First-principles data

a-InGaZnO$_{4}$ (6.9 OH/nm²), band of the bend of OH bonded to Ga and In (the highest in wavenumber of 3 such; one mode per cell) at the reacting site after the step O-H* + AlMe3 → O-AlMe2* + CH4, 1.2 nm² cell by rev-vdW-DF2 (remark: not checked against measurements; one small patch, and a learned potential made the glass; the product may have lower forms) => per-cell infrared absorption intensity for light polarized normal to the surface 3.2 km/mol
adsorbate-free Cu(111), band of the antisymmetric C-H stretch of CH3 bonded to Si (6 modes per cell) at the reacting site after the step SiMe3(NMe2) → SiMe3* + NMe2*, 0.9 nm² cell by r2SCAN+rVV10 (remark: not checked against measurements; the product may have lower forms) => per-cell infrared absorption intensity for light polarized normal to the surface 20 km/mol